Computed values

Task: estimate the r2SCAN result for the (010) orthorhombic FeTlBr3 surface (space group Pnma, no. 62) (t_film = 3.8 Å).
Answer: ionization potential 4.97 eV